Relaxed structures from a DFT study of the gas-phase ligand exchange Hf(N(CH3)2)4 + SiH(CH3)3 → HfH(N(CH3)2)3 + Si(CH3)3(N(CH3)2)

They can include metastable forms and fragments. Learned potentials proposed many of the starting structures.

The products' complex (11 C, 34 H, 1 Hf, 4 N and 1 Si atoms, singlet), relaxed in ωB97X-D3(BJ):
51
pbc="F F F"
Hf 0.194 0.796 -0.189
C -1.126 2.707 1.562
H -1.735 2.519 0.656
H -1.79 2.541 2.436
H -0.856 3.782 1.544
N 0.04 1.85 1.575
C 0.933 2.114 2.674
H 0.464 1.908 3.659
H 1.272 3.17 2.694
H 1.836 1.485 2.603
C 1.475 3.222 -1.239
H 2.2 3.27 -2.078
H 1.153 4.261 -1.018
H 2.032 2.863 -0.355
N 0.354 2.35 -1.535
C -0.385 2.792 -2.69
H -1.228 2.114 -2.882
H -0.792 3.817 -2.557
H 0.249 2.819 -3.603
C 3.036 -0.449 0.45
H 3.342 -1.515 0.391
H 2.684 -0.268 1.478
H 3.956 0.156 0.312
N 2.02 -0.112 -0.52
C 2.51 -0.232 -1.879
H 1.74 0.096 -2.597
H 2.785 -1.275 -2.136
H 3.406 0.398 -2.048
C -2.029 -0.598 1.61
H -2.686 -0.047 0.923
H -2.606 -1.416 2.078
H -1.69 0.09 2.397
N -0.858 -1.111 0.871
C 0.139 -1.623 1.828
H 0.967 -2.102 1.289
H -0.301 -2.356 2.525
H 0.542 -0.789 2.425
C -0.058 -2.527 -1.656
H -0.053 -1.658 -2.328
H -0.283 -3.424 -2.256
H 0.951 -2.642 -1.233
Si -1.349 -2.367 -0.328
H -1.338 0.379 -1.238
C -3.043 -2.018 -1.018
H -3.264 -2.786 -1.778
H -3.825 -2.086 -0.246
H -3.091 -1.031 -1.496
C -1.449 -3.999 0.595
H -1.875 -4.761 -0.078
H -2.106 -3.939 1.478
H -0.464 -4.365 0.925
